DFT (r2SCAN) predicts that NiAl [Pm-3m] (in uniaxial strain normal to (110), lateral lattice held) has a lowest phonon frequency at 6% tensile strain (small-supercell wavevectors, translational modes excluded, negative if imaginary) of 2.36 THz and a lowest phonon frequency at 9% tensile strain (small-supercell wavevectors, translational modes excluded, negative if imaginary) of 1.59 THz.
DFT (r2SCAN) predicts that niobium [Im-3m] (sheared along [11-1] on (112), cell otherwise free to relax) (remark: the structure may change to another form before the highest stress) has a lowest phonon frequency on a small supercell's q-grid at shear strain γ = 17.5% (zone-center acoustic modes omitted, negative for an unstable mode) of 2.25 THz and a lowest phonon frequency on a small supercell's q-grid at shear strain γ = 28% (zone-center acoustic modes omitted, negative for an unstable mode) of 1.82 THz.
DFT (r2SCAN) predicts that lithium fluoride [Fm-3m] (under [110] uniaxial tensile stress) has a lowest phonon frequency at 10% tensile strain (small-supercell wavevectors, translational modes excluded, negative if imaginary) of 4.44 THz and a lowest phonon frequency at 12.5% tensile strain (small-supercell wavevectors, translational modes excluded, negative if imaginary) of 0.58 THz.
DFT (r2SCAN) gives titanium dioxide [I41/amd] (anatase, [100] shear on (011) under otherwise stress-free conditions) a lowest phonon frequency on a small supercell's q-grid at shear strain γ = 14% (zone-center acoustic modes omitted, negative for an unstable mode) of 2.71 THz.